DFT results

| formula | space group | method | result |
|---|---|---|---|
| cubic CuCdSbSe3 | P2_13, cubic | r²SCAN+rVV10 | net spin moment 0.00 μB per atom |
| tetragonal Ti2W3Ni | P4/mmm, tetragonal | derived from VASP (BEEF-vdW) and from the RPA on formation and cohesion (on r²SCAN's orbitals) | unsigned error in the DFT E_form relative to RPA 0.05 eV/atom |